bare Cu(111) versus methylated amorphous SiO2 (a model of SiOCH), with 2.8 Si-CH3 and 1.4 OH per nm², initial uptake of HfCl4 after the inhibitor acetylacetone (enol) (100 Pa; a full layer wherever it stays), precursor at 10 Pa | transition-state theory on optB88-vdW//r2SCAN+rVV10 (no better than guessing on published processes) (remark: r2SCAN+rVV10 missed its lab check on sticking probabilities; first steps on ideal surfaces, not a film's selectivity; one patch of a glass that a learned potential made; the limits are for a further step that takes 1 s or no time; the slab may have a lower form; this approach missed its lab check on selectivity; uptake on Cu(111) may be too high) | lower limit of log10 of the uptake rate on Cu(111) over that on SiOCH (150 °C): -8.0 | lower limit of log10 of the uptake rate on Cu(111) over that on SiOCH (250 °C): -9.0 | lower limit of log10 of the uptake rate on Cu(111) over that on SiOCH (350 °C): -9.5 | upper limit of log10 of the uptake rate on Cu(111) over that on SiOCH (150 °C): 0.1 | upper limit of log10 of the uptake rate on Cu(111) over that on SiOCH (250 °C): 0.5 | upper limit of log10 of the uptake rate on Cu(111) over that on SiOCH (350 °C): 1.0